DFT results

[HSE06 on r2SCAN geometries] amorphous In-Ga-Zn oxide (In:Ga:Zn = 4:1:1), Ga atom (neighbours O at 1.83, 1.84, 1.84 and 1.89 Å; nearest metal Zn at 2.98 Å; 2.34 Å from the defect) at interstitial H (charge 0; as H on metal; nearest metals Zn at 1.8 Å, Zn at 2.3 Å, Zn at 2.3 Å, Ga at 2.3 Å and Ga at 2.5 Å) (remark: a learned potential made the glass; the structure isn't a minimum in HSE06; this form is never the stable one in HSE06): net s spin on the atom (in its PAW sphere) = -0.003 electrons, net p spin on the atom (in its PAW sphere) = -0.004 electrons, net d spin on the atom (in its PAW sphere) = 0.003 electrons
[harmonic transition-state theory on optB88-vdW//rev-vdW-DF2] SiCl3N(CH3)2* dissociation into N(CH3)2* + SiCl3* on the silicon-terminated (210) surface of TiSi (b < c < a setting) (remark: the same calculation in rev-vdW-DF2 missed its lab check on barriers; only an estimate, as no saddle converged): log10 of the forward rate constant in s⁻¹ (200 °C) = 1.6, log10 of the forward rate constant in s⁻¹ (300 °C) = 3.4, log10 of the forward rate constant in s⁻¹ (400 °C) = 4.6, log10 of the backward rate constant in s⁻¹ (300 °C, per site at unit coverages) = -4.0, log10 of the reaction probability per collision from the gas (300 °C) = -5.7
[RPBE ΔSCF on r2SCAN+rVV10 geometries] TiN(111), with a full layer of F in the places of the next N, surface Ti atom (bonded to 6 N; 3.6 Å below the surface's top heavy atom; one of 12 alike) (remark: its lab check passed, but had no case like this; an idealized termination; its calibration, in a metal, may not carry over): core-level Ti 2p3/2 binding energy (from the Fermi level, calibrated to one measured line) = 454.71 eV
[r2SCAN on HSE06 geometries] α-quartz SiO2 (space group P3221), Sc on Si's site, charge 0, spin 1/2, about C1 symmetry, nucleus: O with 1 Si at 1.67 Å and 1 Sc at 2.11 Å, with the most spin (remark: HSE06, which gave the structure, may spread the hole too far): quadrupole coupling eQVzz/h of ¹⁷O = -10.9 MHz, net spin on the atom (in its Voronoi cell) = 0.679 electrons